GGA-PBEsol predicts that chalcopyrite AgGaSe2 in I-42d (remark: doubtful: the gap is so narrow that the bands may be inverted) has an orientationally averaged effective hole mass (harmonic average) of 0.085 mₑ.
r²SCAN predicts that the (100) surface of tetragonal BaLi₂GeS₄ in I4̄2m (film 10.0 angstroms in thickness) has an electron affinity (EA) of 3.65 eV.
HSE06@PBE gives the (0001) surface of rhombohedral Y₂O₃ (yttrium(III) oxide) in R3̄c (film 10.1 angstroms in thickness) an IP of 4.78 eV.
MACE-MPA-0 (machine-learned potential) gives tetragonal ordered TlBr₀.₅Cl₀.₅ in P4/mmm an average volume per atom of 37.0 A^3/atom.
LDA gives a neutral P vacancy defect in rhombohedral ordered AlP₀.₅As₀.₅ in R3m (28-atom supercell under +1.2% (0001) biaxial strain ({111} of the parent cubic lattice)) a total spin magnetic moment of the cell of 1 Bohr magnetons and a max. atomic spin moment ms of 0.200 Bohr magnetons.
LDA predicts that a sheet of 1T-HfS2 in P-3m1 (2 layers) has an electron effective mass of 0.41 mₑ.
GGA-PBEsol predicts that N-site O (next to 3 Al and 3 Y) in rhombohedral YScAl₂N₄ in R3̄m (sublattice concentration 1/16) has a substitution energy E_sub of -2.72 eV.
GGA-PBE predicts that Al-site Si (site 2 of 2) in rhombohedral InGaAl₂O₆ in R3 (sublattice concentration 1/8) (remark: doubtful: it includes the strain energy of another functional's geometry) has a substitution energy E_sub of 2.96 eV.